Crystal & System & Theory & Remark & Result \\
\hline
the reaction Ni(dmap)2* → Ni(CH3N(CH2)CH2CH(CH3)O)(dmap)* + H* on Ni(111) & dmap: 1-dimethylamino-2-propoxide & optB88-vdW//rev-vdW-DF2 & the same calculation in rev-vdW-DF2 missed its lab check & activation barrier from the adsorbed reactant 0.92 eV; energy of the transition state relative to the gas-phase reactant -1.61 eV \\
surface decomposition of SiH$_2$F* to SiHF* + H* on the Si termination of CoSi$_2$(111) & - & rev-vdW-DF2 & this method missed its lab check & activation barrier from the adsorbed reactant 0.17 eV \\
CHCCHC* fragmentation step giving CCHC* + CH* on an Ir(111) slab & - & rev-vdW-DF2 & this method missed its lab check; a much lower path may exist & activation barrier from the adsorbed reactant 1.30 eV \\
the reaction CHCO* → CHC* + O* on Rh(111) precovered with 6.0 O per nm² & 1.01 nm² cell & optB88-vdW//rev-vdW-DF2 & the same calculation in rev-vdW-DF2 missed its lab check on clean surfaces' barriers; the barrier may be too high, as the path starts above the reactants' lowest state; the layer rearranges into a higher form than its reference, and a lower one may exist & activation barrier from the adsorbed reactant 2.58 eV; reverse activation barrier from the separately adsorbed products 1.43 eV; energy of the transition state less that on the clean surface, both relative to the gas 1.24 eV \\
Al(CH₃)Cl₂(a) → AlCl₂(a) + CH₃(a), Al₃Sc(111), Al/Sc termination & - & rev-vdW-DF2 & this method missed its lab check & activation barrier from the adsorbed reactant 0.79 eV; energy of the transition state relative to the gas-phase reactant -0.91 eV \\
reaction SiCl$_4$(a) → SiCl$_3$(a) + Cl(a) on PtSi(011), Si termination, b < a < c axis convention & - & optB88-vdW//rev-vdW-DF2 & the same calculation in rev-vdW-DF2 missed its lab check & activation barrier from the adsorbed reactant 0.54 eV; energy of the transition state relative to the gas-phase reactant 0.04 eV \\
CH$_3$C_ad → CH$_2$C_ad + H_ad on TiSi$_2$(021) (C49 phase, Si termination, axes b > c > a) & - & rev-vdW-DF2 & this method missed its lab check & activation barrier from the adsorbed reactant 1.06 eV \\
loss of one F atom from adsorbed Al(CH$_3$)F$_2$ to the Al/Ni-terminated NiAl(110) surface, leaving Al(CH$_3$)F* and F* & - & rev-vdW-DF2 & this method missed its lab check & activation barrier from the adsorbed reactant 0.71 eV; energy of the transition state relative to the gas-phase reactant -1.03 eV \\
surface decomposition of SiHF* to SiH* + F* on the Si termination of TaSi$_2$(10$\bar{1}$2) & - & RPBE//rev-vdW-DF2 & the surface itself rearranges & activation barrier from the adsorbed reactant 0.67 eV \\
bond scission in adsorbed CH$_3$Cl yielding CH$_3$* + Cl* on the Ni/Si termination of NiSi(010) (Miller indices for b < a < c) & - & RPBE//rev-vdW-DF2 & the reactant is unbound in this method, so this means little & activation barrier from the adsorbed reactant 0.69 eV \\
CH$_3$NCH$_2$(ad) → CH$_3$NCH(ad) + H(ad) on β-Mo$_2$N(001) (Mo/N-terminated) & - & optB88-vdW//rev-vdW-DF2 & the same calculation in rev-vdW-DF2 missed its lab check & activation barrier from the adsorbed reactant 0.38 eV; energy of the transition state relative to the gas-phase reactant -2.06 eV \\
the reaction SiH3Cl* → SiH3* + Cl* on Co/Si-terminated CoSi(100) & - & r2SCAN+rVV10//rev-vdW-DF2 & the same calculation in rev-vdW-DF2 missed its lab check; it probably has a faster way to split; the slab's lower magnetic state isn't used & activation barrier from the adsorbed reactant 0.44 eV; energy of the transition state relative to the gas-phase reactant -1.34 eV \\
surface reaction Nb(CH$_3$)$_3$Cl$_2$_ads → Nb(CH$_3$)$_2$Cl$_2$_ads + CH$_3$_ads on NbSi$_2$(10$\bar{1}$2), Si termination & - & rev-vdW-DF2 & this method missed its lab check & activation barrier from the adsorbed reactant 0.16 eV; energy of the transition state relative to the gas-phase reactant -1.55 eV \\
dissociation of adsorbed SiHBr$_3$ into SiHBr$_2$* and Br* on Si-terminated t-MoSi$_2$(112) (tetragonal) & - & r2SCAN+rVV10//rev-vdW-DF2 & the same calculation in rev-vdW-DF2 missed its lab check & activation barrier from the adsorbed reactant 0.47 eV; energy of the transition state relative to the gas-phase reactant -0.06 eV \\
surface decomposition of CCN* to C2* + N* on the Al termination of Al$_3$Ta(110) & - & rev-vdW-DF2 & this method missed its lab check & activation barrier from the adsorbed reactant 1.42 eV \\
surface reaction RuI$_2$_ads → RuI_ads + I_ads on single-crystal Ru(0001) & - & RPBE//rev-vdW-DF2 & - & activation barrier from the adsorbed reactant 0.08 eV \\